Simulation summary

According to SevenNet-l3i5 (machine-learned potential), BaSrICl3 (R3m) (remark: doubtful: the cell and its end members may not have kept one structure) has an excess enthalpy over a mechanical mixture of R-3m BaSrCl4 and R-3m BaSrI4 of 7.873 meV per atom.